We ran DFT-PBEsol on MgScZr in I4mm and found that its θ_D from the mean sound velocity is 342.0 K.
We ran DFT-PBEsol on Zr2NiSi in P2_1/m and found that its θ_D from the mean sound velocity is 397.7 K.
We ran DFT-PBEsol on TiRhCu in C2/c and found that its θ_D from the mean sound velocity is 323.9 K.
When GaAlPAs in R3m is calculated with DFT-r2SCAN, the θ_D from the mean sound velocity is 424.8 K.
When HfTiGe4 in Amm2 is calculated with DFT-PBEsol, the θ_D from the mean sound velocity is 387.8 K.
We ran DFT-PBEsol on SrTa2SO5 in Cm and found that its θ_D from the mean sound velocity is 314.1 K.
We ran DFT-r2SCAN on BeCuInSe3 in Cm and found that its θ_D from the mean sound velocity is 282.3 K.
When Al4N3P in P3m1 is calculated with DFT-PBEsol, the θ_D from the mean sound velocity is 700.0 K.
We ran DFT-PBEsol on Cd4ZnSeTe4 in I-4m2 and found that its θ_D from the mean sound velocity is 174.1 K.
We ran DFT (LDA) on ZnSnCl6 in R-3 and found that its θ_D from the mean sound velocity is 291.8 K.
We ran DFT-PBEsol on CsScS2 in R-3m and found that its θ_D from the mean sound velocity is 316.1 K.
We ran DFT-r2SCAN on V2Ru in I4/mmm and found that its θ_D from the mean sound velocity is 511.4 K.